Calculated properties

DFT-r2SCAN gives B<sub>4</sub>N<sub>2</sub>PAs in R3m, rhombohedral an a of 2.971 Å, a unit cell dimension c of 29.01 Å, a mass density of 3.980 g/cm3, a mean nearest-neighbour distance of 1.711 Å, a distance from arsenic to the closest atom in its first coordination shell of 1.905 Å and a d<sub>max</sub> from As to its first coordination shell of 2.055 Å.
DFT-PBEsol gives MgYSiGe2 in P3m1 an E<sub>f</sub> of -0.3 eV atom⁻¹.